First-principles data

MgAl (space group P4/mmm) was studied in r2SCAN meta-GGA, where its interband contribution to ε2 at 0.5 eV equals 7.6, its interband contribution to ε2 at 0.75 eV equals 5.7, its interband contribution to ε2 at 1 eV equals 13, its interband contribution to ε2 at 1.25 eV equals 24, its interband contribution to ε2 at 1.5 eV equals 45 and its interband contribution to ε2 at 2 eV equals 38.

Within r2SCAN meta-GGA, ordered Mg0.5Zn2.5Pd (space group Pbam) is found to have a DOS at EF of 0.28 per eV per atom.

Y4SiS3 (space group I4/mmm) was studied in r2SCAN meta-GGA, where its real permittivity ε′ at 633 nm equals 3.2 and its imaginary part of the dielectric function at 633 nm equals 5.6.

CsKF3 (space group P2_1/m) was studied in r2SCAN meta-GGA, where its density of states effective mass for electrons equals 25 mₑ, its CB effective density of states at room temperature equals 3.1e+21 cm^-3, its energy distance to the next-lowest conduction band with the same spin orientation equals 0.00 eV, its mh* equals 35 mₑ, its valence band DOS mass equals 20 mₑ and its effective density of states at the valence band edge at room temperature equals 2.3e+21 cm^-3.

Within r2SCAN meta-GGA, La4Co2Ni5 (space group P2/m) is found to have a plasma frequency ωp of 1.85 eV, a Fermi-surface rms average of vF of 2.18 ×10⁵ m/s, an electrical resistivity times electron MFP of 34.6 ×10⁻¹⁶ Ω m², a minimum plasma frequency of 1.55 eV, an ωp,max of 1.99 eV and a resistivity × MFP along the best axis of 28.9 ×10⁻¹⁶ Ω m².

Ta2WB2 (space group P4/mbm) was studied in r2SCAN meta-GGA, where its B–B nearest-neighbor distance equals 1.91 Å, its dNN(Ta–B) equals 2.43 Å and its dNN(W–B) equals 2.47 Å.

AgTa2Se2S4 (space group C2/m) was studied in r²SCAN+rVV10, where its ⟨q_Bader⟩(Ag) equals 0.39 e, its ⟨q_Bader⟩(Ta) equals 2.02 e, its ⟨q_Bader⟩(Se) equals -0.58 e and its ⟨q_Bader⟩(S) equals -0.82 e.

Within r2SCAN meta-GGA, YMn4B (space group P6/mmm) is found to have an avg. Im ε_inter for λ from 800 to 2500 nm of 34.

Li2CaPaF8 (space group I-4) was studied in HSE06 hybrid DFT, where its theoretical Eg equals 3.36 eV.

Within r²SCAN+rVV10, Ag2IrF8 (space group C2/m) is found to have a N(EF) with SOC of 0.54 per eV per atom.

Within r2SCAN meta-GGA, Zr2TiInC (space group P4/mmm) is found to have a per-atom electron population of the occupied Zr(4d) states of 3.0, a Zr 4d-band center vs. EF (occupied states) of -2.38 eV, a per-atom electron population of the occupied Ti(3d) states of 2.8, a Ti 3d-band center vs. EF (occupied states) of -1.85 eV, a per-atom electron population of the occupied In(5s) states of 1.1 and an In 5s-band center vs. EF (occupied states) of -6.43 eV.

Nb2Mn3Pt4 (space group C2/m) was studied in r2SCAN meta-GGA, where its E_form equals -0.59 eV per atom.